DFT results

| Formula | Space group | System | Theory | Remark | Result |
|---|---|---|---|---|---|
| Cs$_2$K$_2$ZnSb$_2$ | R$\bar{3}$m | $\mathrm{Sb_{Zn}}$[0], cell size N$_{atoms}$ = 28 | r²SCAN+D4 | - | net spin moment of the cell 1 μB; largest spin moment on one atom 0.205 μB |
| Ni$_7$Ge | Fm$\bar{3}$m | $\mathrm{Si_{Ge}}$, site fraction 1/4 | DFT (r2SCAN) | doubtful: two programs disagree under PBEsol | net spin moment of the cell 14.26 μB |
| LiFeO$_3$ | R$\bar{3}$ | $\mathrm{H_{i}}$[0], cell size N$_{atoms}$ = 40 | WC | doubtful: the moment doesn't fit the electron count, so bands are partly filled on this k-mesh | net spin moment of the cell 0.626 μB; largest spin moment on one atom 2.140 μB |
| YAlGe2O7 | C2 | neutral Ge vacancy, 33-atom cell | LAK | - | net spin moment of the cell 4 μB; largest spin moment on one atom 1.256 μB |
| BaMgS2O8 | R-3 | V substituting for S, 25% V | DFT-PBEsol | - | net spin moment of the cell 1 μB; largest spin moment on one atom 0.261 μB |
| AgRhF$_4$ | P2$_1$/c | $\mathrm{Va_{Rh}}$[0], cell size N$_{atoms}$ = 24 | r²SCAN+D3(BJ)-ATM | - | net spin moment of the cell 2.997 μB; largest spin moment on one atom 0.447 μB |
| stannite Cu2ZnGeS4 | I-42m | Mo substituting for Zn, 1 in 5 | DFT (LDA) | doubtful: the moment doesn't fit the electron count, so bands are partly filled on this k-mesh | net spin moment of the cell 1.73 μB; largest spin moment on one atom 0.929 μB |
| InGa$_4$NAs$_4$ | Cm | $\mathrm{As_{Ga}}$[0] (site 4 of 4), cell size N$_{atoms}$ = 30 | B3PW91 | doubtful: the k-mesh, or the interpolation on it, may be too coarse | net spin moment of the cell 0.000 μB; largest spin moment on one atom 0.000 μB |
| γ-gallium monoselenide | - | $\mathrm{Cr_{Se}}$ (site 1 of 2), site fraction 1/14 | r²SCAN+D3(BJ) | - | net spin moment of the cell 4 μB; largest spin moment on one atom 3.947 μB |
| gupeiite (triiron silicide) | - | $\mathrm{Li_{Si}}$, site fraction 1/8 | DFT (r2SCAN) | doubtful | net spin moment of the cell 54.77 μB |
| Ti2PtNiGe2 | P-4m2 | neutral Ge-on-Ni antisite, 24-atom cell | DFT (r2SCAN) | doubtful: the moment doesn't fit the electron count, so bands are partly filled on this k-mesh | net spin moment of the cell 3.364 μB; largest spin moment on one atom 0.537 μB |
| B$_3$P$_2$Sb | P3m1 | $\mathrm{B_{P}}$[0] (site 4 of 4), cell size N$_{atoms}$ = 48 | AM05 | doubtful: the moment doesn't fit the electron count, so bands are partly filled on this k-mesh | net spin moment of the cell 0.625 μB; largest spin moment on one atom 0.072 μB |
| YScAs2O8 | I-4m2 | neutral As vacancy (site 1 of 2), 36-atom cell | DFT-PBEsol | - | net spin moment of the cell 5 μB; largest spin moment on one atom 1.049 μB |
| Sc$_7$NiI$_{12}$ | R$\bar{3}$ | $\mathrm{I_{i}}$[0], cell size N$_{atoms}$ = 40 | B1WC | - | net spin moment of the cell 1 μB; largest spin moment on one atom 0.540 μB |
| chalcopyrite-type CuPN$_2$ | - | $\mathrm{Mo_{P}}$, 25% Mo substitution | DFT (r2SCAN) | - | net spin moment of the cell 1 μB |
| tetragonal germanium oxide | - | $\mathrm{Ru_{Ge}}$, site fraction 1/16 | DFT-PBEsol | - | net spin moment of the cell 2 μB; largest spin moment on one atom 1.144 μB |
| HfTaFe$_4$ | F$\bar{4}$3m | $\mathrm{Zn_{Fe}}$, site fraction 1/16 | MS-B86bl | doubtful | net spin moment of the cell 23.75 μB |
| LaOH | R-3m | neutral La vacancy, 24-atom cell | PBEsol+D3 | - | net spin moment of the cell 1 μB; largest spin moment on one atom 0.079 μB |
| Na$_4$Ag$_2$PSb | Amm2 | $\mathrm{Ge_{Sb}}$, site fraction 1/4 | r²SCAN+D3(BJ)-ATM | - | net spin moment of the cell 1 μB; largest spin moment on one atom 0.248 μB |
| K$_2$Li$_3$I$_5$ | C2/m | $\mathrm{Zn_{Li}}$ (4-fold site), site fraction 1/9 | rMS-RPBEl | - | net spin moment of the cell 0.995 μB; largest spin moment on one atom 0.333 μB |
| MgCd$_3$Se$_2$Te$_2$ | Amm2 | $\mathrm{Bi_{Se}}$, site fraction 1/8 | DD-RSH-CAM | - | net spin moment of the cell 1 μB; largest spin moment on one atom 0.323 μB |
| Ga$_8$P$_3$As$_5$ | Cm | $\mathrm{Va_{P}}$[0] (site 1 of 3), cell size N$_{atoms}$ = 32 | TASK | doubtful | net spin moment of the cell 0.333 μB; largest spin moment on one atom 0.088 μB |
| Zr$_3$Au$_2$Al | Fd$\bar{3}$m | $\mathrm{Li_{Au}}$, site fraction 1/8 | DFT (r2SCAN) | doubtful: the moment doesn't fit the electron count, so bands are partly filled on this k-mesh | net spin moment of the cell 0.957 μB; largest spin moment on one atom 0.193 μB |
| Rb6AlSb3 | P21/m | Si substituting for Al, 1 in 4 | r²SCAN+D3(BJ) | doubtful: the moment doesn't fit the electron count, so bands are partly filled on this k-mesh | net spin moment of the cell 0.750 μB; largest spin moment on one atom 0.194 μB |
| monoclinic gallium monotelluride | - | $\mathrm{Hg_{Ga}}$ (site 1 of 3), 16.7% Hg substitution | r²SCAN+D3(BJ)-ATM | doubtful | net spin moment of the cell 0.167 μB; largest spin moment on one atom 0.101 μB |
| scheelite calcium wolframate | - | $\mathrm{Zr_{Ca}}$, 25% Zr substitution | DFT-PBEsol | doubtful: the moment doesn't fit the electron count, so bands are partly filled on this k-mesh | net spin moment of the cell 1.109 μB; largest spin moment on one atom 0.404 μB |
| zircon-type ScVO4 | I41/amd | Fe substituting for V, 25% Fe | LDA+U | - | net spin moment of the cell 2.998 μB; largest spin moment on one atom 2.429 μB |
| tetragonal scheelite BiVO4 | I41/a | Nb substituting for Bi, 1 in 4 | r²SCAN+rVV10 | - | net spin moment of the cell 2 μB; largest spin moment on one atom 0.725 μB |
| ZrGe$_4$SiN$_8$ | R3m | $\mathrm{Va_{N}}$[0] (next to 3 Ge and 1 Si), cell size N$_{atoms}$ = 28 | TPSS | doubtful | net spin moment of the cell 0.495 μB; largest spin moment on one atom 0.059 μB |
| SrCo$_2$Zn$_3$ | P6/mmm | $\mathrm{Va_{Sr}}$[0], cell size N$_{atoms}$ = 36 | DFT-PBEsol | doubtful: the moment doesn't fit the electron count, so bands are partly filled on this k-mesh | net spin moment of the cell 0.678 μB; largest spin moment on one atom 1.057 μB |
| Ga$_3$AlN$_4$ | I$\bar{4}$2m | $\mathrm{Va_{N}}$[0], cell size N$_{atoms}$ = 32 | DFT (r2SCAN) | doubtful | net spin moment of the cell 0.093 μB; largest spin moment on one atom 0.022 μB |
| Na2ScCrSe4 | P2/m | Cl substituting for Se (next to 1 Cr, 3 Na and 2 Sc), 1 in 16 | r²SCAN+rVV10 | - | net spin moment of the cell 13 μB; largest spin moment on one atom 3.619 μB |